First-principles data

| crystal | space group | system | method | remark | result |
|---|---|---|---|---|---|
| near-interface Si DB (three O back bonds) in nitrided SiO₂ on Si(110) | - | 6.1 Å into the amorphous SiO2 from interface 1, total charge 0, reaction: Si• + H2 → Si-H + H | LC-ωPBE | one path at one site in one model; the same calculation in HSE06 missed its lab check | forward reaction barrier 0.51 eV; reverse barrier 0.24 eV; total-energy change from initial to final state 0.28 eV |
| gas-phase fragmentation of the BiCl anion to Cl⁻ and neutral Bi | - | - | ωB97M-V//ωB97X-D3(BJ) | not checked against measurements | dissociation energy (T = 0 K) 1.27 eV |
| the reaction N2O* → N2* + O* on Ru(0001) precovered with 1.9 (EtCp) per nm² | - | 1.59 nm² cell | harmonic transition-state theory on RPBE//rev-vdW-DF2 | the barrier may be too high, as the path starts above the reactants' lowest state; the saddle has no imaginary mode on a rigid slab; the saddle is mainly another motion than the bond's breaking | base-10 logarithm of the forward reaction rate constant in s⁻¹ at 200 °C 6.4; base-10 logarithm of the forward reaction rate constant in s⁻¹ at 300 °C 7.6; base-10 logarithm of the forward reaction rate constant in s⁻¹ at 400 °C 8.4; log10 of the site-normalized backward rate constant in s⁻¹ at unit coverages, 300 °C -15.7; log10 of the reactive sticking coefficient at 300 °C, neglecting site blocking by the layer -8.4 |
| the reaction Al(CH3CH(CH2)CH3)Cl2* → Al(CH3CH(CH2)CH3)Cl* + Cl* on Al-terminated Al3Ti(110) | - | - | harmonic transition-state theory on rev-vdW-DF2 | this method missed its lab check on barriers | base-10 logarithm of the forward reaction rate constant in s⁻¹ at 200 °C 10.6; base-10 logarithm of the forward reaction rate constant in s⁻¹ at 300 °C 11.0; base-10 logarithm of the forward reaction rate constant in s⁻¹ at 400 °C 11.2; log10 of the site-normalized backward rate constant in s⁻¹ at unit coverages, 300 °C 12.3; log10 of the reactive sticking coefficient at 300 °C 0.0 |
| tetragonal (P42/nmc) ZrO2 with Ba on 3.12% of the cation sites and compensating vacancies on 1.56% of the O sites | - | clamped to the polar phase's (001) plane at 0% biaxial strain, in its own lowest orientation, one quasi-random Zr31BaO63 cell | r2SCAN+rVV10 | - | volume/cation 34.21 Å³; in-plane film stress, averaged over the two in-plane directions (tensile > 0) 0.3 GPa |
| AlH₂(N(CH₃)₃)(ads) → AlH₂(ads) + N(CH₃)₃(ads) on Al₃Sc(111) (Al/Sc-terminated) | - | - | optB88-vdW//rev-vdW-DF2 | the same calculation in rev-vdW-DF2 missed its lab check | activation energy from the adsorbed reactant 0.62 eV |
| B-Nb₂O₅ | C2/c | As_Nb center | r2SCAN with HSE06 band edges | the host's gap is unsure; the carriers probably lie mostly on the host's atoms | E(0/2-) - E_VBM 3.21 eV; E_CBM - E(0/2-) 0.86 eV |
| bare α-Al2O3(0001) | - | surface Al atom (bonded to 6 O; 0.7 Å below the adsorbate-free surface's top heavy atom) beside the adsorbed product of the step Hf(NEtMe)4 → Hf(NEtMe)3* + NEtMe*, coverage 0.73 per nm² | r2SCAN on r2SCAN+rVV10 geometries | the product may have lower forms | ground-state partial charge on Al from Bader analysis 2.48 e; QTAIM charge of Al in the presence of the core hole, including the hole's charge 2.91 e |